We ran LC-ωPBE-D3(BJ)/SMD//B3LYP-D4 on the aqueous Si(OH)3-OSiH3 + OH⁻ reaction (Si–O cleavage, SiO2 cluster model) (1 further explicit water, etchant at 1 mol/L, associative path) (remark: this method missed its lab check; with so few waters the separated reactants lie too high, so the etchant seems too reactive) and found that its Gibbs energy barrier at 25 °C (largest rise from the reactants or any minimum reached first) is 51.8 kJ/mol and its log10 of the Eyring rate per bond in s⁻¹ (25 °C, 1 mol/L of etchant) is 3.7.